{"formula": "(001)-oriented monoclinic HfO2 with an aminated surface of 3.8 NH2 bridges and 3.8 OH bridges per nm²", "case": "reaction N-H* + HfCl4 → N-HfCl3* + HCl at a full inhibitor layer of butanethiol (bound by BuSH + NH2* → C4H9S* + NH3; 3.8 per nm²), less one molecule per cell,, surface cell area 1.06 nm²", "xc": "r2SCAN+rVV10", "remark": "not checked against measurements; an unconfirmed saddle; the slab has a lower form", "ETS relative to the separated reactants [eV]": 0.14, "reaction barrier from the adsorbed state [eV]": 2.24, "ΔETS, inhibited minus uninhibited surface, each at its best site [eV]": 1.09}
{"formula": "clean W(110)", "case": "reaction Mo(cht)(CO)3 → C10H7MoO3* + H* (by C-H scission; Mo(cht)(CO)3 = tricarbonyl(cycloheptatriene)molybdenum) at a full inhibitor layer of butanal (bound by butanal → C4H7O* + ½ H2; 4.0 per nm²), less one molecule per cell,, surface cell area 1.48 nm²", "xc": "rev-vdW-DF2//r2SCAN+rVV10", "remark": "not checked against measurements; the inhibitors move aside, over an unknown barrier", "ETS relative to the separated reactants [eV]": 0.19, "reaction barrier from the adsorbed state [eV]": 2.73, "ΔETS, inhibited minus uninhibited surface, each at its best site [eV]": 5.44}
{"formula": "bare Cu(111)", "case": "reaction [C4H9S]* + HfCp(OMe)3 → OMe* + [C4H9S]Hf(C5H5)(OMe)2 (HfCp(OMe)3 = (cyclopentadienyl)trimethoxohafnium) at a full inhibitor layer of butanethiol (bound by BuSH → C4H9S* + ½ H2; 6.1 per nm²), 1.48 nm² cell", "xc": "r2SCAN+rVV10", "remark": "not checked against measurements; a surface atom is drawn up, over an unknown barrier; an inhibitor lifts off the surface, over an unknown barrier; from a constrained structure, not a true saddle", "ETS relative to the separated reactants [eV]": 3.60, "reaction barrier from the adsorbed state [eV]": 4.02}
{"formula": "TiN(100) (clean surface)", "case": "reaction Ru(EtCp)2 → C14H17Ru* + H* (by C-H scission, on the surface's metal atoms; Ru(EtCp)2 = bis(ethylcyclopentadienyl)ruthenium) at a full inhibitor layer of benzaldehyde (bound by benzaldehyde → benzaldehyde*; 2.2 per nm²), surface cell area 1.78 nm²", "xc": "rev-vdW-DF2//r2SCAN+rVV10", "remark": "not checked against measurements; from a constrained structure, not a true saddle; its electronic state is in doubt", "ETS relative to the separated reactants [eV]": 1.01, "reaction barrier from the adsorbed state [eV]": 1.79, "ΔETS, inhibited minus uninhibited surface, each at its best site [eV]": 0.53}
{"formula": "clean Ru(0001)", "case": "reaction Hf(MeCp)2Me2 → Hf(MeCp)2Me* + Me* (Hf(MeCp)2Me2 = dimethylbis(methylcyclopentadienyl)hafnium), surface cell area 1.57 nm²", "xc": "rev-vdW-DF2//r2SCAN+rVV10", "remark": "r2SCAN+rVV10 missed its lab check on barriers; a higher saddle may lie on the way; a lower path may exist", "ETS relative to the separated reactants [eV]": -2.09}
{"formula": "amorphous SiO2 with 4.1 OH per nm²", "case": "reaction O-H* + Ru(tmm)(CO)3 → O-Ru(CO)3(tmm·H)* (Ru(tmm)(CO)3 = tricarbonyl(trimethylenemethane)ruthenium) at a full inhibitor layer of (dimethylamino)dimethyl(octyl)silane (bound by SiMe2(nOct)(NMe2) + H* → SiC10H23* + C2H7N; 2.8 per nm²), 1.45 nm² cell", "xc": "ωB97M-V//r2SCAN+rVV10", "remark": "not checked against measurements; from a constrained structure, not a true saddle; one patch of a glass that a learned potential made; the slab has a lower form", "ETS relative to the separated reactants [eV]": 3.07, "reaction barrier from the adsorbed state [eV]": 3.93, "ΔETS, inhibited minus uninhibited surface, each at its best site [eV]": 2.94}